Simulation summary

- Ca9Hg11O20 (calcium mercury oxide) (No. 2), (100) surface: r2SCAN work function 3.14 eV